Simulation summary

At the optB88-vdW//rev-vdW-DF2 level, the reaction MoF6(g) + B2H6(g) → Mo(s) + 2 BF3(g) + 3 H2(g) (remark: this method missed its lab check, putting depositions too far uphill) shows an electronic contribution to the reaction energy of -4.65 eV, a reaction Gibbs energy at 200 °C with all gaseous species at partial pressures of 1 bar of -6.72 eV, a reaction Gibbs energy at 300 °C with all gaseous species at partial pressures of 1 bar of -7.09 eV and a reaction Gibbs energy at 400 °C with all gaseous species at partial pressures of 1 bar of -7.46 eV. At the optB88-vdW//rev-vdW-DF2 level, the reaction Ru(MeCp)2(g) + 12 (CH3)2NNH2(g) → Ru(s) + 12 CH3NCH2(g) + 12 HCN(g) + 19 H2(g) (remark: this method missed its lab check, putting depositions too far uphill) shows an electronic contribution to the reaction energy of 20.34 eV, a reaction Gibbs energy at 200 °C with all gaseous species at partial pressures of 1 bar of -6.28 eV, a reaction Gibbs energy at 300 °C with all gaseous species at partial pressures of 1 bar of -10.65 eV and a reaction Gibbs energy at 400 °C with all gaseous species at partial pressures of 1 bar of -15.09 eV. According to r2SCAN+rVV10//rev-vdW-DF2, the overall ALD reaction IrF₆(g) + 3 HCHO(g) → Ir(s) + 3 CO(g) + 6 HF(g) (remark: this method missed its lab check, putting depositions too far uphill) has an electronic contribution to the reaction energy of -4.52 eV, a reaction Gibbs energy at 200 °C with all gaseous species at partial pressures of 1 bar of -8.03 eV, a reaction Gibbs energy at 300 °C with all gaseous species at partial pressures of 1 bar of -8.72 eV and a reaction Gibbs energy at 400 °C with all gaseous species at partial pressures of 1 bar of -9.43 eV. At the optB88-vdW//rev-vdW-DF2 level, the reaction Rh(hfac)(CO)2(g) + 11/2 H2(g) → Rh(s) + CF3CHO(g) + 3 CO(g) + 2 CH4(g) + 3 HF(g) (hfac: hexafluoroacetylacetonate) (remark: this method missed its lab check, putting depositions too far uphill) shows an electronic contribution to the reaction energy of -1.01 eV, a reaction Gibbs energy at 200 °C with all gaseous species at partial pressures of 1 bar of -2.93 eV, a reaction Gibbs energy at 300 °C with all gaseous species at partial pressures of 1 bar of -3.44 eV and a reaction Gibbs energy at 400 °C with all gaseous species at partial pressures of 1 bar of -3.93 eV.